Computed values

W on Si's site near the interface of SiO2 on Si(001) (model 3), 1.4 Å into the amorphous SiO2 from interface 2, at a site bonded to 4 O / HISS (remark: one site in one model; shallow levels aren't counted) / stable charge with the Fermi level at the VBM of Si: 1 e / stable charge with the Fermi level at the CBM of Si: 0.00 e